DFT results

According to HSE, the (110) surface plane of cubic Hf1 In1 Ni1 Pt1 (F-43m) (6.8 Å slab) has a computed VBM–CBM gap of 0.00 eV.